Computed values

Within a mean-field microkinetic model on r²SCAN+rVV10//rev-vdW-DF2 (worse than guessing on published processes), thermal ALD of CuAl on Al/Cu-terminated η2-CuAl(001) (axes b < c < a) from Cu(P(CH3)3)(acac), then Al(CH3CH(CH2)CH3)3 (doses: 10 Pa for 2 s then 100 Pa for 10 s, with 5 s purges, acac: acetylacetonate) (remark: this model missed its lab check; growth from the precursor alone may be false; the model has no sink for the precursor's carbon, so any that stays limits growth; saturation is unsure, as dense layers rebuild the surface; no growth of CuAl, with solid Al2O3 favoured; that may be false, as this functional puts deposition too far uphill; the co-reactant alone keeps depositing its own metal; a gap in growth may be false, as a full layer can jam in the model) is found to have a net Al atom uptake per ALD cycle at 300 °C of 0.00 atoms/nm², a net Cu atom uptake per ALD cycle at 300 °C of 0.00 atoms/nm², a net Al atom uptake per ALD cycle at 400 °C of 0.00 atoms/nm² and a net Cu atom uptake per ALD cycle at 400 °C of 0.00 atoms/nm².

Within LAK ΔSCF on r²SCAN geometries, an O atom (bonded to 1 B at 1.37 Å and 1 Al at 1.77 Å with an angle of 119°; bonded to the added B; 2.5 Å into the amorphous Al2O3 from the electrode's outer plane) at interstitial B (1.2 Å outside the electrode's outer plane) in a stack of metal-insulator-metal stack (amorphous Al$_{2}$O$_{3}$, Mo(110) electrodes, O excess of 6.2 atoms/nm²) (remark: atoms' shifts narrowly missed their lab check; one small model of the interface; the stack has a lower, rebuilt form; includes a wider rearrangement of the stack; atoms move off their sites) is found to have an O 1s BE shift vs. the same atom without the defect of 0.81 eV.